First-principles data

* amorphous SiO₂ with 4.1 OH groups/nm², Si atom (in C6H15O3Si; bonded to 3 O, and to O of the surface) of the adsorbed product of the step O-H* + Si(OEt)4 → O-Si(OEt)3* + EtOH, coverage 0.69 per nm²: r2SCAN ΔSCF on r2SCAN+rVV10 geometries (remark: not checked against measurements; one small patch, and a learned potential made the glass; the surface is metastable, as it has a lower form; the product may have lower forms) core-level Si 2p3/2 binding-energy shift (relative to Si bonded to 4 O in gaseous Si(OEt)4) 0.56 eV, initial-state part of the Si 2p3/2 shift (relative to Si bonded to 4 O in gaseous Si(OEt)4) 1.13 eV, final-state (screening) part of the Si 2p3/2 shift (relative to Si bonded to 4 O in gaseous Si(OEt)4) -0.57 eV
* amorphous Al₂O₃ with 7.2 OH groups/nm², Si atom (bonded to 2 Cl, and to O of the surface) of intact adsorbed SiCl2, coverage 0.90 per nm²: PBEsol ΔSCF on r2SCAN+rVV10 geometries (remark: not checked against measurements; one small patch, and a learned potential made the glass; the surface is metastable, as it has a lower form; at best metastable, as a reacted form is lower; a bond of the surface opens) EB(Si 2p3/2) − EB(Si 2p3/2 of Si bonded to 2 Cl in gas-phase SiCl₂) -2.64 eV